Simulation summary

transition-state theory on r2SCAN+rVV10 predicts that the reaction Si-Si + HBr → Si-Br + H-Si of one molecule with one Si-Si bond in SiOₓ glass (x = 1.75, simulated as Si40O70) (at one 2.37 Å bond picked for a low transition state, with the attacked Si bonded to 3 O and 1 Si, and the leaving Si to 3 O and 1 Si at angles of 107°, 110° and 112° to the bond) (remark: not checked against measurements; the glass is a bond-switching model; other bonds change too; may be several orders of magnitude too high; no tunnelling or back reaction) has a log₁₀ k (k in s⁻¹, from the reactant complex, 25 °C) of -5.3 and a log10 of the rate in s⁻¹, normalized per bond, at the equilibrium gas loading for 1 bar and 25 °C of -10.4.

binary-encounter-Bethe (BEB) theory on Hartree-Fock orbitals with an ωB97M-V threshold predicts that gaseous Si(CF3)3 (name: tris(trifluoromethyl)silicon) (remark: this method missed its lab check) has a maximum total electron-impact ionization cross section of 14.2 Å².

r2SCAN+rVV10 predicts that the etch step *NH + HF(g) → F (on 1 Ti) + *NH-H (HF splitting its H-F bond) on TiN(111), with a full layer of NH in the places of the next N (0.93 nm² cell) (remark: not checked against measurements; a surface atom is also pulled from its site) has a reaction energy with the separated reactants as the zero of energy of -0.45 eV.

B3LYP-D4/C-PCM with 12 explicit outer waters gives the aqueous species Ge(C2O4)2(OH)2²⁻ (octahedral, singlet, ligand bound by 4 carboxyl O; ligand, in any protonation state: oxalate) an average bond distance between Ge and the carboxyl O of the ligand of 1.957 Å, a mean Ge–OH bond distance of 1.828 Å, a number of hydrogen bonds accepted from the solute by outer-shell water molecules of 2 and a number of H-bonds accepted from outer-shell waters of 10.

r2SCAN+rVV10//rev-vdW-DF2 predicts that the dissociation of adsorbed CH3CH2I into adsorbed CH2CH2I and H on I-precovered Mo(110) (5.3 I atoms per nm²) (1.12 nm² cell) (remark: the same calculation in rev-vdW-DF2 missed its lab check on clean surfaces' barriers; the barrier may be too high, as the path starts above the reactants' lowest state; the clean surface's value is doubtful; the saddle is mainly another motion than the bond's breaking; further bonds break past the saddle) has a TS energy shift, covered minus clean surface, gas-referenced of 1.31 eV.

dielectric-dependent range-separated hybrid r2SCAN predicts that a single Au adatom on a free-standing 2H WSe2 monolayer with 2% in-plane biaxial compression (remark: such values missed their lab check) has a (0/+) CTL above the VBM of 0.32 eV, a (0/+) CTL below the CBM of 2.35 eV, a charge-state transition energy E(+1/0) on the absolute vacuum scale of -5.38 eV, a (-/0) CTL above the VBM of 1.86 eV, a (-/0) CTL below the CBM of 0.81 eV and a charge-state transition energy E(0/-1) on the absolute vacuum scale of -3.84 eV.

r2SCAN+rVV10 predicts that the etch step ClF3(g) → Cl (on 1 Zr) + 3 F (each on 1 Zr) (ClF3 breaking its Cl-F bond) on clean ZrN(100) slab (1.36 nm² cell) (remark: not checked against measurements; no saddle was found) has an activation energy referenced to the starting configuration of the path of 0.00 eV.

LAK on r2SCAN geometries predicts that an O atom (bonded to 1 In and 3 Zn; 3.14 Å from the defect) at an O vacancy (charge 0; the missing O was bonded to 1 In and 3 Zn; nearest metals In at 1.8 Å, Zn at 1.9 Å, Zn at 2.1 Å, Zn at 2.7 Å and Zn at 3.7 Å) in amorphous In-Ga-Zn oxide (In:Ga:Zn = 5:1:6) (remark: such values missed their lab check; a learned potential made the glass) has a NQCC C_Q for ¹⁷O of 1.78 MHz.

PBEsol on r2SCAN geometries gives an O vacancy (1.9 Å into the amorphous SiO2 from the electrode's outer plane; nearest its centre are Si at 1.2 Å, Ti at 1.9 Å and O at 2.4 Å) in a stack of TiN(001)/a-SiO2/TiN(001) MIM structure with 1.7 added oxygen atoms per nm² (remark: atoms' shifts narrowly missed their lab check; one small model of the interface) a mean initial-state N 1s core-level shift (CLS) in binding energy due to the defect for 2 atoms at 2.9 Å from its centre of 0.07 eV, an initial-state O 1s XPS shift produced by the defect at a single atomic site 3.0 Å from its center of 0.02 eV, an initial-state O 1s XPS shift produced by the defect at a single atomic site 3.2 Å from its center of -0.07 eV, an initial-state Ti 2p XPS shift produced by the defect at a single atomic site 3.4 Å from its center of 0.00 eV, a defect-induced Ti 2p core-level binding energy shift (initial-state approximation, single atom at 3.5 Å from the defect centre, lower-valued of 2 groups there) of -0.04 eV and a defect-induced Ti 2p core-level binding energy shift (initial-state approximation, single atom at 3.5 Å from the defect centre, higher-valued of 2 groups there) of 0.02 eV.

RPBE ΔSCF on r2SCAN+rVV10 geometries predicts that a surface Ta atom (bonded to 5 N, and to N of the adsorbate; 0.6 Å below the adsorbate-free surface's top heavy atom) beside intact adsorbed HNMe2 on clean (100) facet of the cubic polymorph of TaN (distorted structure) (coverage 0.65 per nm²) (remark: its lab check passed, but had no case like this; the thin slab distorts; the surface is metastable, as it has a lower form; the slab is probably too thin, so it may be 0.4 eV off; its calibration, in a metal, may not carry over) has a Ta 4f7/2 core-level binding energy (CLBE, Fermi-level reference, aligned to one measured peak) of 23.78 eV.

PBE0-D3(BJ)//ωB97X-D3(BJ) predicts that the gas-phase ligand exchange Ir(acac)(cod) + Al(CH3)3 → Ir(CH3)(cod) + Al(acac)(CH3)2 (acac: acetylacetonate, cod: 1,5-cyclooctadiene) (remark: not checked against measurements; a lower saddle may exist) has an enthalpy of the singlet transition state for step 2 of 2 relative to the separated reactants at 298 K of -91.0 kJ mol⁻¹.

r2SCAN+rVV10 gives the band of the bend of OH bonded to Ga and Mo (mixed with the Mo-Cl stretch of Cl bonded to Mo; the lower in wavenumber of 2 such; one mode per cell) at the reacting site after the step O-H* + MoO2Cl2 → O-MoO2Cl* + HCl on InGaZnO4 (amorphous, surface OH: 6.9 nm⁻²) (1.2 nm² cell) (remark: one small patch, and a learned potential made the glass; the product may have lower forms; less sure, as it couples to atoms that were held) a weight of the assigned motion in the band of 37 %.

DFT-r2SCAN gives a Si substitutional on Al next to an Al vacancy (Si(Al)–V(Al)) in 2H-AlN (net spin 3 μB at charge +1 and 2 μB at charge 0) (remark: the spin is unsure; this method missed its lab check) a (0/+) CTL above the VBM of 0.77 eV and a (0/+) CTL below the CBM of 4.14 eV.

ωB97X-D3(BJ) predicts that the product complex of the gas-phase abstraction Pt(CH3)2(cod) + O → Pt(cyclo[CH2CH2CHCHCH2CHCHCH])(CH3)2 + OH (triplet; cod: 1,5-cyclooctadiene) has a r_C–H (bond cleaved in the reaction) of 3.78 Å, a MBO of the C–H bond that breaks in the reaction of 0.00, an O-H bond distance (bond that forms during the reaction) of 0.97 Å and a Mayer bond order for the oxygen–hydrogen bond established in the course of the reaction of 0.96.

transition-state theory on r2SCAN+rVV10 gives the reaction RuO4 → RuO3* + O* (dissociative adsorption) on Ir(111) clean surface (1.02 nm² cell) (remark: this method missed its lab check on barriers; a barrierless path may exist; a lower path may exist) a log₁₀ of the first-order rate constant for reaction from the adsorbed state, in s⁻¹, at 100 °C of 7.9, a log₁₀ of the first-order rate constant for reaction from the adsorbed state, in s⁻¹, at 200 °C of 9.0, a log₁₀ of the first-order rate constant for reaction from the adsorbed state, in s⁻¹, at 300 °C of 9.7 and a log₁₀ of the first-order rate constant for reaction from the adsorbed state, in s⁻¹, at 400 °C of 10.2.

DLPNO-CCSD(T)/CBS//B3LYP-D4 plus ωB97M-V/SMD solvation gives Si-N bond breaking by HF2⁻(aq) in SiCN modeled as a SiF3-NHCH3 cluster (3 further explicit waters, etchant at 1 mol/L, associative path) (remark: this method missed its lab check; no saddle was found, so a constrained structure stands in for it; in ωB97M-V/SMD it lies below a neighboring minimum, so is no barrier from that side) a ΔG of TS1 for Si-F bond formation at 25 °C with respect to the separate reactants of 28.0 kJ mol⁻¹.

HSE06 on r2SCAN geometries predicts that an O atom (bonded to 3 Ga; 3.36 Å from the defect) at interstitial H (charge -1; as a hydroxyl; nearest metals Ga at 2.4 Å, Ga at 2.6 Å, Ga at 3.0 Å, Ga at 3.4 Å and Ga at 3.4 Å) in Ga2O3 in the amorphous state (remark: such values missed their lab check; a learned potential made the glass; metals trap two of the electrons; includes a lasting rearrangement of the glass) has a NQCC C_Q for ¹⁷O of 5.21 MHz.

PBEsol on HSE06 geometries gives an Os substitutional on Ga (Os(Ga)) in α-GaN (charge 0, spin 1/2, about Cs symmetry, nucleus: N with 3 Ga at 1.92 to 1.96 Å and 1 Os at 2.05 Å, 2.05 Å from the atom with the most spin, mean of 2 alike) a ¹⁴N isotropic hyperfine coupling constant of 12.0 MHz, an axial part b of the ¹⁴N hyperfine interaction (A∥ = a_iso + 2b) of 2.65 MHz, an e²Qq/h (¹⁴N) of 0.78 MHz and a Voronoi spin population of the atom of 0.059 electrons.

HSE06 on r2SCAN geometries predicts that a Zn atom (bonded to 4 O at 1.92 to 2.21 Å) in amorphous mixed oxide of indium, gallium and zinc in the atomic proportions 1:2:1 (defect-free, quenched sample 8) (remark: such values missed their lab check; a learned potential made the glass) has a ⁶⁷Zn C_Q of 32.9 MHz.

r2SCAN with HSE06 band edges predicts that a Li substitutional on B (Li(B)) in c-BN has a maximum stable charge state, q_max of 1 e and a q_min (lowest stable charge state) of -2 e.

G0W0@ωB97X-D3(BJ)//ωB97X-D3(BJ) gives gaseous RuF2Cl (name: chlorodifluororuthenium) (remark: not checked against measurements) a binding energy of occupied level 1, counted from the highest, with levels of like energy grouped of 10.4 eV, a binding energy of occupied level 2, counted from the highest, with levels of like energy grouped of 11.0 eV, a binding energy of occupied level 3, counted from the highest, with levels of like energy grouped of 11.1 eV, a binding energy of occupied level 4, counted from the highest, with levels of like energy grouped of 11.8 eV, a binding energy of occupied level 5, counted from the highest, with levels of like energy grouped of 12.0 eV and a binding energy of occupied level 6, counted from the highest, with levels of like energy grouped of 12.1 eV.

DFT-r2SCAN predicts that an In substitutional next to O in an interstitial position (In(Si)–O(i)) in c-Si (net spin 0 μB at charge +1 and 1 μB at charge 0) (remark: one charge would lose its carrier to a band; such energies were too low in their lab check) has a vertical emission energy for radiative electron capture at charge state +1 of 0.64 eV and a vertical hole photoionization energy of the defect in charge state +1 of 0.13 eV.

r2SCAN with half a core hole predicts that an O atom (neighbours Ga at 1.87 Å (which has 4 O), Zn at 2.02 Å (4 O), Ga at 2.15 Å (5 O), Zn at 2.20 Å (4 O)) in amorphous mixed oxide of indium, gallium and zinc in the atomic proportions 1:4:1 (defect-free, quenched sample 4, 1 eV broadening, energy scale calibrated to ZnO's measured peak) (remark: not checked against measurements; a learned potential made the glass) has an absolute height of the 1st of 2 peaks in the oxygen K-edge absorption spectrum of 1.45 Mb and a σ_peak (O K-edge, 2nd of 2 peaks) of 0.78 Mb.

rev-vdW-DF2 predicts that the band of the Hf-F stretch of F bonded to Hf and Mo (mixed with the symmetric Mo-F stretch of F bonded to Hf and Mo; the highest in wavenumber of 3 such; one mode per cell) at the reacting site after the step MoF6 → MoF5* + F* on m-HfO2(-111) surface without adsorbates (1.3 nm² cell) (remark: not checked against measurements; other bonds also changed, which the equation doesn't show; the product may have lower forms) has an infrared intensity per cell for polarization perpendicular to the surface of 130 km/mol.

r2SCAN with half a core hole predicts that an O atom (neighbours Zn at 1.95 Å (which has 4 O), In at 2.12 Å (6 O), In at 2.14 Å (5 O), In at 2.29 Å (6 O)) in amorphous In-Ga-Zn oxide (In:Ga:Zn = 1:1:2) (defect-free, quenched sample 7, 1 eV broadening, energy scale calibrated to ZnO's measured peak) (remark: not checked against measurements; a learned potential made the glass) has an absolute height of the 1st of 4 peaks in the oxygen K-edge absorption spectrum of 0.84 Mb, a σ_peak (O K-edge, 2nd of 4 peaks) of 0.91 Mb, an O K-edge XANES peak cross-section (peak 3 of 4) of 0.78 Mb and an O K-edge absorption cross section at the 4th of 4 peaks of 0.83 Mb.

r2SCAN+rVV10 predicts that Sn-substituted Pca2₁ ZrO2, 6.25% of cation sites (clamped to the polar phase's (111) plane at 0% biaxial strain, in its own lowest orientation, one quasi-random Zr30Sn2O64 cell) (remark: not checked against measurements) has a shortest edge length of the pseudo-cubic unit cell of 5.053 Å, a length of the middle pseudocubic axis of 5.080 Å and a longest pseudocubic lattice constant of 5.279 Å.

PW6B95-D3(BJ)//ωB97X-D3(BJ) predicts that the reactant complex of the gas-phase ligand exchange SnCl2 + Si(CH3)3(N(CH3)2) → Sn(N(CH3)2)Cl + SiCl(CH3)3 (singlet) (remark: not checked against measurements) has a H_rel (298 K, separated reactants as zero) of -94.2 kJ mol⁻¹.

transition-state theory on r2SCAN+rVV10 gives the reaction Si-H + CH3OH → Si-OCH3 + H2 of one molecule with one Si-H bond in a-Si:H supercell of composition H12Si108 (hydrogen atomic fraction 10%) (at one 1.5 Å bond picked as typical, with the attacked Si bonded to H at 1.50, Si at 2.38, Si at 2.39 and Si at 2.41 Å, and the leaving H to 1 Si) (remark: not checked against measurements; a learned potential made the glass; may be several orders of magnitude too high; no tunnelling or back reaction) a log₁₀ k (k in s⁻¹, from the reactant complex, 25 °C) of -28.4.

r2SCAN+rVV10 predicts that the etch step *Zn + *OH + HI(g) → *Zn-I + H2O(g) (HI turning OH into H2O) on wurtzite ZnO(0001) surface bearing 5.6 bridging OH groups per nm² (1.08 nm² cell) (remark: not checked against measurements; no saddle was found; the polar slab has an unscreened field) has a kinetic barrier from the starting point of the reaction pathway of 0.00 eV.

optB88-vdW on rev-vdW-DF2 geometries predicts that an ordered monolayer of the carboxylic acid C12H25NO2 (R-COOH → RCOO* + ½ H2, R = 11-aminoundecyl) on bare W(110) surface (3.54 molecules per nm², 1 per cell) (remark: this kind of calculation missed its lab check; such changes were mostly too negative; noisy by about 0.05 eV; a carboxylate has bent over, and binds through its carbon too) has a work function change upon coating of -1.94 eV.

rev-vdW-DF2 predicts that an ordered monolayer of the thiol C12H26S (R-SH → RS* + ½ H2, R = dodecyl) on adsorbate-free TiC(100) (3.57 molecules per nm², 1 per cell) (remark: this kind of calculation missed its lab check) has a height of the monolayer's topmost atom above that of the uncoated surface, excluding hydrogen atoms of 10.9 Å.

r2SCAN+rVV10//rev-vdW-DF2 gives AlH(CH3)2* ⟶ AlH(CH3)* + CH3* on Al/Co-terminated CoAl(110) with a CO areal density of 6.6 per nm² (0.91 nm² cell) (remark: the same calculation in rev-vdW-DF2 missed its lab check on clean surfaces' barriers; the energy of spin polarization is rev-vdW-DF2's; the layer rearranges into a higher form than its reference, and a lower one may exist; the slab's lower magnetic state isn't used) a barrier height from the adsorbed reactant to the transition state of 0.81 eV, a reverse activation barrier from the separately adsorbed products of 1.41 eV and a TS energy vs. gas-phase reactant of -1.58 eV.